Calculated properties

| formula | symmetry | system | theory | remark | result |
|---|---|---|---|---|---|
| Rh₅W | P6̄2m, No. 189 | neutral vacancy on the Rh sublattice (next to 9 Rh and 3 W), supercell of 36 atoms, under tungsten-rich conditions | DFT (PBEsol) | - | formation energy 1.69 eV |
| Al₄AsCdSb₃Se | Pm, No. 6 | - | DFT (PBEsol) | - | mean As–neighbor distance (4 nearest neighbors) 2.520 Å; mean Sb–neighbor distance (4 nearest neighbors) 2.659 Å |
| ordered Mg₀.₇₅Zn₀.₂₅Se | P4̄3m, No. 215 | Te incorporated on the Se sublattice, site fraction 1/16 | BLYP+D3(BJ) | doubtful: it includes the strain energy of another functional's geometry | substitution energy E_sub 1.04 eV |
| InPd₃ | Pm3̄m, No. 221 | Sc incorporated on the Pd sublattice, site fraction 1/24 | DFT (r2SCAN) | - | mean density of states in a window of roughly ±0.4 eV centred on EF 0.487 states/eV per atom |